Simulation summary

LAK on r²SCAN geometries predicts that a Ga atom (bonded to 5 O; 3.80 Å from the defect) at an O vacancy holding one H (charge +1; as H on metal; the missing O was bonded to 2 In and 1 Ga; nearest metals Ga at 1.8 Å, In at 2.2 Å, In at 3.0 Å, Ga at 3.7 Å and Ga at 3.7 Å) in amorphous InGaZnO4 (remark: such values missed their lab check; a learned potential made the glass) has a quadrupole coupling C_Q of ⁷¹Ga of 13.9 MHz.